Simulation summary

Calculations on the (Ca$_{Ga}$ + F$_{i}$) complex in wurtzite GaN (global-minimum configuration found for each charge state) with r2SCAN (remark: not checked against measurements) yield a minimum eigenvalue of the elastic dipole tensor P(q = -2), electron chemical potential at the VBM (positive for a defect that expands the host) of 21.4 eV, a middle of the three eigenvalues of the elastic dipole P, charge state q = -2, Fermi level pinned at the VBM, P > 0 for expansion of 23.2 eV and a highest elastic dipole principal value for the defect with charge -2, Fermi level at the top of the valence band (expansion positive) of 25.2 eV.

Calculations on CH$_{2}$CHNH$_{2}$(ads) → CHCHNH$_{2}$(ads) + H(ads) on Al-terminated Ni$_{2}$Al$_{3}$(10$\bar{1}$1) with rev-vdW-DF2 (remark: not checked against measurements) yield a ΔE$_{rxn}$ (species adsorbed separately) of 0.17 eV.

Calculations on an O atom (neighbours Ga at 1.81 Å (which has 4 O), Ga at 1.95 Å (5 O), In at 2.22 Å (6 O); 2.66 Å from the defect) at an O vacancy (charge 0; the missing O was bonded to 1 In and 3 Ga; nearest metals Ga at 1.6 Å, Ga at 1.7 Å, Ga at 2.3 Å, In at 2.7 Å and Ga at 3.2 Å) in amorphous In-Ga oxide (In:Ga = 1:2) with LAK ΔSCF on r²SCAN geometries (remark: not checked against measurements; a learned potential made the glass) yield an O 1s core-level binding energy shift relative to the O average in the defect-free film of -0.13 eV.

With LAK on r²SCAN geometries, we obtain for an O atom (bonded to 2 Ga and 1 Zn; 2.60 Å from the defect) at an O vacancy holding one H (charge -1; as H on metal; the missing O was bonded to 1 In and 2 Ga; nearest metals Ga at 1.8 Å, Ga at 2.0 Å, In at 2.5 Å, Zn at 3.3 Å and Ga at 3.4 Å) in amorphous In-Ga-Zn oxide (In:Ga:Zn = 1:4:1) (remark: such values missed their lab check; a learned potential made the glass; it may ionize in a larger cell; metals trap two of the electrons, and in HSE06 such forms are almost never as stable as charge +1) a ¹⁷O quadrupolar coupling constant C_Q of 5.03 MHz.

Calculations on a Si$_{Al}$ center in θ-Al$_{2}$O$_{3}$ (charge 0, spin 1/2, on the Al site with 4 O at a mean 1.77 Å, about C1 symmetry, nucleus: Al with 6 O at 1.86 to 2.00 Å, 3.29 Å from the atom with the most spin) with r²SCAN on HSE06 geometries (remark: this charge is never the stable one) yield a quadrupole coupling constant C$_{Q}$(²⁷Al) of 2.44 MHz and an atomic spin population (Voronoi partitioning) of 0.011 electrons.

With r²SCAN ΔSCF, we obtain for Zr on Sc's site next to Zr on Sc's site in cubic Sc2O3 [Ia-3] (charge 0, on the Sc site with 6 O at 2.08 to 2.16 Å, atom: Sc with 6 O at 2.08 to 2.32 Å, 3.4 Å from the defect) (remark: such values missed their lab check, which had only other elements) a Sc 2p core-level shift relative to the same site in the perfect crystal of -1.46 eV, a Sc 2p core-level binding energy shift relative to the average over Sc sites in the perfect crystal of -1.48 eV, a Sc 2p BE shift due to initial-state effects, relative to the same lattice site in the pristine bulk of -0.43 eV and a screening contribution to the Sc 2p binding-energy shift with respect to the corresponding site in the pristine crystal of -1.03 eV.

With PBEsol, we obtain for the band of the symmetric C-H stretch of CH3 bonded to Si (3 modes per cell) at the reacting site after the step Hf-O-H* + SiMe3(NMe2) → Hf-O-SiMe3* + HNMe2 (earlier: HfCl4 binds at O-H and loses Cl as HCl, then H2O replaces the grafted group's Cl with OH, releasing HCl (three times)) on α-cristobalite SiO2(101) with 4.9 single silanols per nm² (1.6 nm² cell) (remark: another conformer than in r2SCAN+rVV10; the product may have lower forms) an average bond length for the stretching mode of 1.104 Å.

Calculations on P42/nmc tetragonal Hf$_{0.5}$Zr$_{0.5}$O$_{2}$:(Sc,H), Sc on 3.12% of cation sites, H on 1.56% of anion sites (stress-free, Zr$_{16}$Hf$_{15}$ScO$_{63}$H SQS supercell, one configuration) with r²SCAN+rVV10 (remark: not checked against measurements) yield a theoretical electronic band gap (counting any defect levels) of 4.60 eV.

Calculations on a near-interface Ga vacancy, HfO$_{2}$ on (0001) GaN (GaN side of interface 1, the Ga-face (0001) of GaN facing HfO$_{2}$, 6.1 Å in, 4 N neighbours) with HISS (remark: one site in one model; not converged with the cell's size; the same calculation in HSE06 missed its lab check) yield a Hubbard U of the defect level, U_eff, with q = -2 as the middle charge state of -0.04 eV.

Calculations on NbN [Fm$\bar{3}$m] (stretched along [111] with all other stress components relaxed to a constant 8 GPa hydrostatic pressure, stress and strain in excess of their hydrostatic values) with r2SCAN (remark: in r2SCAN the structure is unstable, or nearly so, even before it's strained) yield a Nb-N bond length (most elongated bond of this type) under a tensile strain of 10.6% of 2.213 Å, a Nb-N bond length (most elongated bond of this type) under a tensile strain of 11.2% of 2.214 Å, a Nb-N bond length (most elongated bond of this type) under a tensile strain of 12.5% of 2.218 Å, a Nb-N bond length (most elongated bond of this type) under a tensile strain of 15% of 2.228 Å, a Nb-N bond length (most elongated bond of this type) under a tensile strain of 17.5% of 2.240 Å and a Nb-N bond length (most elongated bond of this type) under a tensile strain of 20% of 2.254 Å.

Calculations on an O atom (neighbours Zn at 1.93 Å (which has 5 O), Zn at 1.95 Å (5 O), Ga at 1.98 Å (5 O), Zn at 2.36 Å (5 O)) in a-InGaZnO$_{4}$ at a low density of 5.53 g/cm³ (defect-free quenched configuration #5, spectral broadening 1 eV, measured ZnO peak used as the energy calibration standard) with r²SCAN with a full core hole (remark: not checked against measurements; a learned potential made the glass) yield an oxygen K-edge photoabsorption cross section at peak 1 of 3 of 1.05 Mb, an O K-edge absorption cross section at the 2nd of 3 peaks of 0.66 Mb and an O K-edge absorption cross section at the 3rd of 3 peaks of 0.74 Mb.

Calculations on the reaction Ni(acac)2(g) + SiH3N(CH3)2(g) → NiSi(s) + 2 Hacac(g) + CH3NCH2(g) + H2(g) (Hacac: acetylacetone (enol), acac: acetylacetonate) with CCSD(T) with measured sublimation enthalpies and rev-vdW-DF2's formation energy of the solid yield a ΔH_298K for the reaction of -0.06 eV.